{"formula": "the reaction Ir(hfac)(CO)2* → Ir(CF3C(O)CC(CF3)O)(CO)2* + H* on Ir(211)", "case": "hfac: hexafluoroacetylacetonate", "xc": "harmonic transition-state theory on rev-vdW-DF2", "remark": "this method missed its lab check on barriers", "log10 of the forward rate constant in s⁻¹ at 200 °C": -2.0, "log10 of the forward rate constant in s⁻¹ at 300 °C": 0.7, "log10 of the forward rate constant in s⁻¹ at 400 °C": 2.7, "log10(k_rev/s⁻¹) at 300 °C, per site at unit coverages": -1.2, "common logarithm of the reaction probability per molecule striking the surface from the gas at 300 °C": 0.0}